Computed values

Compound & Symmetry & Case & Theory & Remark & Formation energy with the Fermi level at midgap [eV] \\
\hline
AcSF & P4/nmm & Mg on Ac's site, in the growth that favours it most & r²SCAN with HSE06 band edges & further charges may be stable & 1.84 \\